Crystal, Symmetry, System, Functional, Remark, Formation enthalpy [eV/atom]
Ag2 Ni5 Sn1, I4/mmm, -, SevenNet-0 (machine-learned potential), -, 0.0
Eu1 Pd5, F-43m, -, mBEEF, doubtful: it includes the strain energy of another functional's geometry, -0.4
Au2SnTe3, Cmc21, -, DFT (r2SCAN), -, -0.1
Al6 Ni1 Ti1, C2/m, "C2/m configuration, 83% heteroatomic pairs", BLYP, doubtful: it includes the strain energy of another functional's geometry, -0.3